Formula, Symmetry, Case, Method, Remark, Total spin magnetic moment of the cell [μ_B], Maximum site-projected spin moment [μ_B]
Rb2FeSe2O6, "R-3m, #166", "neutral oxygen self-interstitial, 44-atom cell", GGA-PBEsol, -, 16, 3.626
H4MnO2Br2, C2/m, "neutral H vacancy, 36-atom cell", optB88-vdW, not the ground state, 19, 4.500
CdZnGeO4, "I212121, #24", "neutral germanium vacancy, 28-atom cell", vdW-DF-cx, -, 4, 0.825
HfTi2GeO8, "Cm, #8", "bismuth replacing titanium (5-fold site), 1 in 6", GGA-PBEsol, -, 1, 0.185
CsLiI2, P4/nmm, "neutral I interstitial, 64-atom cell", AM05, -, 1, 0.409
pyrite-type lead dioxide, "Pa-3, #205", "silver replacing lead, 1 in 8", vdW-DF-cx, -, 0.931, 0.231
manganese gallate, "I-4, #82", "gold replacing manganese, 1 in 5", r2SCAN+rVV10, -, 19, 4.200
sulphotsumoite (Bi3Te2S), -, "titanium replacing bismuth (next to 3 Bi), 1 in 18", r2SCAN+D3(BJ)-ATM, doubtful, 0.335, 0.039
Ag2ZnSnS3Te, "P1, #1", "phosphorus replacing tellurium, 1 in 4", GGA-PBEsol, doubtful, 0.108, 0.022
lithium niobate-type magnesium titanate, -, "bromine replacing oxygen, 1 in 24", r²SCAN, -, 1, 0.364
beta-CsBiS2, -, "neutral cesium vacancy, 32-atom cell", r2SCAN+D4, -, 1, 0.150
beta-selenium dioxide, -, "iron replacing selenium (site 1 of 2), 25% Fe", rVV10, -, 4, 2.727